Calculated properties

At the r²SCAN+rVV10 with HSE06 band edges level, Ta(110) on Sr-ended SrHfO3(010) (orthorhombic perovskite structure) shows an electron barrier of 1.23 eV.
According to r²SCAN+rVV10 with HSE06 band edges, LaZn$_5$(0001) [P6/mmm] on top of NaCl(100) [Fm-3m] (remark: this method failed a lab check: a barrier's change between two metals on one substrate) has an electron barrier of 1.87 eV and a hole barrier of 4.82 eV.